DFT results

When tricarbonyl(trimethylenemethane)ruthenium adsorbed on bare Ta(110) (1.23 nm² cell) is calculated with r2SCAN+rVV10 (remark: the adsorbed molecule has a nearly broken bond), the d$_{min}$(C_molecule–Ta_surface) is 2.15 Å, the d$_{min}$(Ru_molecule–Ta_surface) is 2.83 Å, the d$_{min}$(O_molecule–Ta_surface) is 2.24 Å, the maximum relative elongation of the molecule's Ru–C bonds on adsorption is 75 % and the adsorbate net charge from Bader analysis is -4.31 e.